First-principles data

## ordered Sn0.25Ge0.5Si0.25O2 (P2/m)
PBEsol results
average electron effective mass: 0.26 mₑ